Simulation summary

Q: What does ωB97M-V//r2SCAN+rVV10 give for MeCHO adsorbed on 4H-SiC(0001), with one OH on each top Si atom (coverage 1.02 per nm², intact) (remark: not checked against measurements; an idealized termination)?
A: The adsorption energy (negative if bound) is -0.37 eV.

Task: estimate the r2SCAN+rVV10 result for the reaction AsH3(g) → AsH2* + H* (dissociative adsorption) at the two atoms of one dimer (bare Ge and bare Ge) on clean Si(001)-(2×1) with a top layer of Ge (2.36 nm² cell) (remark: not checked against measurements).
Answer: adsorption energy before reaction (negative if bound) -0.86 eV and reaction energy (from the separated reactants to the product) -1.79 eV

Task: estimate the HISS + transition-state theory with r2SCAN prefactors result for hydrogen interstitial defect in amorphous In-Ga-Zn oxide of metal composition In:Ga:Zn = 1:4:1 (mean over sites) (remark: a learned potential made the glass; not checked against measurements; in r2SCAN it would probably ionise first at some sites; a larger cell would probably lower r2SCAN's barrier at some sites).
Answer: log10 of the lowest-barrier hop's rate per second (charge -1, from H on metal to a hydroxyl, at 100 °C) -4.8, log10 of the lowest-barrier hop's rate per second (charge -1, from H on metal to a hydroxyl, at 250 °C) 0.4 and log10 of the lowest-barrier hop's rate per second (charge -1, from H on metal to a hydroxyl, at 400 °C) 3.3

Task: estimate the LDA result for the P21/c monoclinic phase of HfO2 with La dopants on 9.38% of cation sites and P co-dopants on 9.38% (stress-free, one quasi-random Hf26La3P3O64 cell) (remark: not checked against measurements).
Answer: theoretical band gap (counting any defect levels) 3.90 eV

Q: What does HSE06+rVV10 on r2SCAN+rVV10 geometries give for one Rh atom on free-standing monolayer 1H-MoS2 with two S vacancies, one in each face and as close as they can be (remark: the same calculation in r2SCAN+rVV10 missed its lab check)?
A: The binding energy (at its deepest site, against the free atom, positive if bound) is 4.41 eV, the energy relative to the free atom (at the transition state for passing through) is -1.56 eV, the energy relative to an adatom on the pristine sheet (at its deepest site) is -1.77 eV and the energy relative to an adatom on the pristine sheet (at the transition state for passing through) is 1.08 eV.

Q: What does r2SCAN+rVV10//rev-vdW-DF2 give for dissociation of adsorbed C2H6 into C2H5* and H* on Si-terminated t-WSi2(112) (tetragonal) (remark: the same calculation in rev-vdW-DF2 missed its lab check)?
A: The activation barrier from the adsorbed reactant is 1.27 eV and the energy of the transition state relative to the gas-phase reactant is 1.03 eV.

Q: What does ωB97M-V//r2SCAN+rVV10 give for Si(OEt)4 adsorbed on fluorinated monoclinic HfO2(001), with 7.6 bridging F per nm² (coverage 0.95 per nm², reacted: split into SiC6H15O3 (on Hf and O) and C2H5O (on Hf), 1 Si-O bond opened) (remark: not checked against measurements; one of several forms of this termination; the surface is metastable, as it has a lower form; other products may be lower)?
A: The reactive adsorption energy from the gas (negative if exothermic) is -2.75 eV.

Q: What does PBEsol give for the α-PbO2 phase of TiO2 with 1 Sr substituting for Ti and 2 F for O per 8-formula-unit cell (lowest arrangement found, stress-free) (remark: the same calculation in r2SCAN+rVV10 missed its lab check; the α-PbO2-type cell is partly reconstructed; these methods wrongly put other TiO2 phases below rutile; the α-PbO2-type cell's phonons weren't tested)?
A: The energy relative to the rutile phase is -1.6 meV per formula unit.

Q: What does PBE0-D3(BJ)/SMD//B3LYP-D4 give for the aqueous-phase process SiF3(NHSiH3) + H3PO4 → SiH3(NH2) + SiF3(OP(O)(OH)2) (undissociated molecules at 1 mol/L in pure water, no explicit solvent) (remark: checked against only a few measurements)?
A: The Gibbs energy of reaction at 25 °C is -4.5 kJ/mol.

Q: What does r2SCAN+rVV10 on r2SCAN geometries give for an extra Mg atom in amorphous InGaZnO4 (Fermi level at mid-gap) (remark: not checked against measurements; a learned potential made the glass)?
A: The most stable charge state is 2 e.

Q: What does HSE06-D3(BJ)//r2SCAN+rVV10 give for the reaction O-H* + Ru(tmm)(CO)3 → O-Ru(CO)3(tmm·H)* (Ru(tmm)(CO)3 = tricarbonyl(trimethylenemethane)ruthenium) at a full inhibitor layer of ethanol (bound by EtOH + OH* → C2H5O* + H2O; 5.4 per nm²) on amorphous Al2O3 with 7.2 OH per 100 Å² of surface (1.11 nm² cell) (remark: not checked against measurements; from a constrained structure, not a true saddle; one patch of a glass that a learned potential made; the slab has a lower form)?
A: The transition-state energy (relative to the separated reactants) is 4.24 eV, the activation barrier (from the adsorbed state) is 4.79 eV and the shift of the transition-state energy by the inhibitor (inhibited less uninhibited surface, each at its best site) is 3.59 eV.

Q: What does B2GP-PLYP-D3(BJ)//ωB97X-D3(BJ) give for the gas-phase dissociation Co(C2Me2)(CO)(NO) → Co(CO)(NO) + MeC≡CMe (C2Me2: 2-butyne) (remark: not checked against measurements)?
A: The bond dissociation energy at 0 K is 1.60 eV.

Task: estimate the rev-vdW-DF2 result for the band of the Si-O stretch of O bonded to Hf and Si (the higher in wavenumber of 2 such; one mode per cell) at the reacting site after the step O-H* + O-Hf(NEtMe)3* → (O)2Hf(NEtMe)2* + HNEtMe (earlier: Hf(NEtMe)4 binds at O-H and loses NEtMe as HNEtMe) on amorphous SiO2 with 4.1 OH per nm² (1.5 nm² cell) (remark: not checked against measurements; one small patch, and a learned potential made the glass; the product may have lower forms).
Answer: infrared intensity (per cell, field normal to the surface) 120 km/mol

Task: estimate the optB88-vdW on rev-vdW-DF2 geometries result for an ordered monolayer of the alcohol C18H38O (R-OH → RO* + ½ H2, R = octadecyl) on bare W(110) substrate (remark: not checked against measurements; a small difference, which magnifies errors).
Answer: reaction energy per added molecule (on going from 3.54 to 4.04 per nm², negative if favourable) -3.1 eV and reaction energy per added molecule (on going from 4.04 to 4.72 per nm², negative if favourable) -3.4 eV

Q: What does optB88-vdW//r2SCAN+rVV10 give for an inhibitor layer of bis(dimethylamino)dimethylsilane (bound by SiMe2(NMe2)2 → SiC6H17N2* + ½ H2) on clean cobalt (0001) surface (1.47 nm² cell) (remark: r2SCAN+rVV10 missed its lab check on layers' densities and losses; another form might fill its gaps)?
A: The saturation coverage (until sites run out or further molecules gain over 0.5 eV less than the first) is 1.4 molecules per nm².

Task: estimate the ωB97X-D3(BJ) result for gaseous GaMeCl (name: chloro(methyl)gallium).
Answer: Hirshfeld charge on the Ga atom 0.36 e, Hirshfeld charge on the methyl ligand -0.10 e, Hirshfeld charge on the Cl atom -0.26 e, Hirshfeld spin population on the Ga atom 0.69, Hirshfeld spin population on the methyl ligand 0.21 and Hirshfeld spin population on the Cl atom 0.10